First-principles data

formula, space group, system, theory, "E − E(R-3m order, 14% unlike pairs) [meV per atom]"
Mg4Zn3O7, "R-3m, rhombohedral", "R-3m-type order, 43% pairs of dissimilar atoms", BLYP, -4.962